formula, space group, method, theoretical bandgap [eV], measured
ordered Mg0.5Zn0.5O, "P3m1, trigonal", HSE06, 3.35, "Mg0.5Zn0.5O (alloy): band gap = 4.5 eV (film, metastable solid solution)"